Simulation summary

- Au (space group Fm-3m), freestanding (111) thin film (t = 1.19 nm), 5 atomic planes, ordered array of 6.8 H adatoms per nm² on the upper surface, at 300 K, current flow in the [1-21] direction: PBEsol + non-self-consistent spin-orbit coupling on rescaled r²SCAN geometries (remark: not checked against measurements) ballistic conductance per width 10.4 G₀/nm, ballistic conductance per cross-sectional area 0.681 ×10¹⁵ S/m², ratio to the bulk's ballistic conductance per area 0.770, ratio to the bulk's conductivity (at the same constant relaxation time) 0.595, ratio to the clean film's ballistic conductance (along the same crystal direction) 0.775
- cubic In<sub>2</sub>O<sub>3</sub>, hafnium-vacancy pair (Hf<sub>In</sub>–v<sub>O</sub>), In site in a shell of 6 O, mean radius 2.19 Å, charge states +3 and +2 with net moments of 0 μB and 1 μB respectively: HISS (remark: the pair isn't bound at some charges; the host also self-traps holes; such values missed their lab check) emission width at 0 K (hole capture at charge +2) 0.45 eV
- bimolecular gas-phase exchange RuOF<sub>4</sub> + BCl<sub>3</sub> → RuOClF<sub>3</sub> + BCl<sub>2</sub>F: transition-state theory with Eckart tunneling on PW6B95-D3(BJ)//ωB97X-D3(BJ) (remark: not checked against measurements; part of the path wasn't followed, so the barrier may be higher) log10 of the rate constant in cm³ molecule⁻¹ s⁻¹ (100 °C, high-pressure limit) -18.3, log10 of the rate constant in cm³ molecule⁻¹ s⁻¹ (200 °C, high-pressure limit) -17.5, log10 of the rate constant in cm³ molecule⁻¹ s⁻¹ (300 °C, high-pressure limit) -16.9, log10 of the rate constant in cm³ molecule⁻¹ s⁻¹ (400 °C, high-pressure limit) -16.5
- rutile SnO2 (space group P42/mnm), F on O's site next to Zn on Sn's site, in its lowest form at each charge: DD-r²SCAN (remark: not checked against measurements) relaxation volume (charge -1, Fermi level at the valence band top) 1.6 Å³, relaxation volume (charge -1, Fermi level at the conduction band bottom) -7.0 Å³, slope of the formation energy with tensile biaxial strain in the (001) plane (charge -1, Fermi level at the valence band top) -44 meV/%, slope of the formation energy with tensile strain under uniaxial stress along [100] (charge -1, Fermi level at the valence band top) -9 meV/%
- a 3-atom Mg cluster on bare RuO2(110), lowest flat-lying form: GGA-PBEsol (remark: the slab's magnetism may be an artefact) shortest Mg-Mg distance within the cluster 3.16 Å, shortest distance to a surface O atom 2.00 Å, net Hirshfeld spin moment on the cluster 0.0 μB, adhesion energy against the free cluster frozen in this shape (positive if bound) 8.70 eV
- amorphous Ga-Zn oxide (Ga:Zn = 1:1), O atom (bonded to 3 Ga; 3.64 Å from the defect) at interstitial H (charge -1; as a hydroxyl; nearest metals Zn at 2.5 Å, Ga at 2.5 Å, Zn at 2.5 Å, Ga at 2.6 Å and Ga at 3.0 Å): r²SCAN (remark: such values missed their lab check; a learned potential made the glass; metals trap two of the electrons; includes a lasting rearrangement of the glass) quadrupole coupling C_Q of ¹⁷O 5.32 MHz, field-gradient asymmetry η 0.14
- OH-terminated amorphous InGaZnO<sub>4</sub> (6.9 OH nm⁻²), band of the symmetric C-H stretch of CH3 bonded to C (2 modes per cell) at the reacting site after the step O-AlMe(OiPr)* + H2O → O-Al(OH)(OiPr)* + CH4 (earlier: AlMe2(OiPr) monomer binds at O-H and loses Me as CH4), 1.2 nm² per periodic cell: rev-vdW-DF2 (remark: one small patch, and a learned potential made the glass; the product may have lower forms) mean length of the stretching bonds 1.103 Å
- the aqueous equilibrium [Cu(C2H4NO2)2(H2O)] + C2H4NO2⁻ ⇌ [Cu(C2H4NO2)3]⁻ + H2O, ligand, in any protonation state: glycinate: ωB97M-V/C-PCM//B3LYP-D4 with no outer waters (remark: the same calculation in ωB97M-V/SMD missed its lab check) log10 of the binding constant at 25 °C 2.2
- bare AlN(10-10) surface, surface Al atom (bonded to 3 N, and to Cl of the adsorbate; 0.1 Å below the adsorbate-free surface's top heavy atom) beside reacted SiHCl3 (split into Cl2HSi (on Al and N) and Cl (on Al)), surface concentration Γ = 1.08 nm⁻²: HSE06 ΔSCF on r²SCAN+rVV10 geometries (remark: its lab check passed, but had no case like this; its calibration, in a metal, may not carry over; other products may be lower) core-level Al 2p3/2 binding energy (from the vacuum level of the adsorbate-free surface, calibrated to one measured line) 77.91 eV
- hydroxylated (101) face of α-cristobalite SiO<sub>2</sub> with 4.9 OH nm⁻² present as single silanols, band of the C-C stretch of CH bonded to two C and Ru (mixed with the skeletal bend at CH bonded to two C and Ru; bend of CH bonded to two C and Ru; the lower in wavenumber of 2 such; one mode per cell) at the reacting site after the step Ru(chd)(CO)3 → Ru(chd)(CO)2* + CO (chd = 1,3-cyclohexadiene), 1.6 nm² per periodic cell: r²SCAN+rVV10 (remark: the product may have lower forms) mean length of the stretching bonds 1.429 Å, Cartesian force constant between the bond's two atoms (along the bond) 28.4 eV/Å², share of the named motion in the band 28 %
- cerium oxide CeO<sub>2</sub> (space group Fm-3m), decohesion between adjacent (311) planes, fluorite structure, cleaved between atomic layers 0.82 Å apart, both surfaces O-terminated: PBEsol on rescaled r²SCAN geometries (remark: not checked against measurements) rigid work of separation (both faces together, unrelaxed) 5.35 J/m², peak traction (in rigid separation, estimated at r2SCAN's peak opening) 31.4 GPa
- AlF adsorbed on the Al-terminated NiAl(100) surface: r²SCAN+rVV10//rev-vdW-DF2 (remark: the same calculation in rev-vdW-DF2 missed its lab check on binding energies) harmonic free energy of adsorption at 10 Pa (200 °C) -1.70 eV, harmonic free energy of adsorption at 10 Pa (300 °C) -1.47 eV, harmonic free energy of adsorption at 10 Pa (400 °C) -1.24 eV